First-principles data

r2SCAN+rVV10 gives tricarbonyl(trimethylenemethane)ruthenium adsorbed on a full inhibitor layer of butylphosphonic acid (bound by BuPO3H2 + OH* → PC4H10O3* + H2O; 5.4 per nm²) on amorphous Al2O3 film surface with an areal OH density of 7.2/nm² (1.11 nm² supercell) (remark: not checked against measurements; one patch of a glass that a learned potential made; the reference layer relaxed to a lower form; the slab has a lower form) an adsorption energy for molecular (undissociated) adsorption, negative if favorable of -0.57 eV. rev-vdW-DF2//r2SCAN+rVV10 predicts that (cyclopentadienyl)trimethoxohafnium adsorbed on a full inhibitor layer of (dimethylamino)trimethylsilane (bound by SiMe3(NMe2) → SiC5H14N* + ½ H2; 2.0 per nm²) on bare W(110) (1.48 nm² cell) (remark: not checked against measurements) has an adsorption energy for molecular (undissociated) adsorption, negative if favorable of -0.59 eV. optB88-vdW//r2SCAN+rVV10 predicts that H2 adsorbed on θ-TaN(0001), with a full layer of NH in the places of the next N (0.89 nm² supercell) (remark: not checked against measurements; its electronic state is in doubt) has an adsorption energy for molecular (undissociated) adsorption, negative if favorable of -0.07 eV. r2SCAN+rVV10 gives aniline adsorbed on amorphous WO3 with 4.1 OH/nm² (model of the native oxide on W) (1.46 nm² supercell) (remark: not checked against measurements; one patch of a glass that a learned potential made) an adsorption energy for molecular (undissociated) adsorption, negative if favorable of -1.09 eV.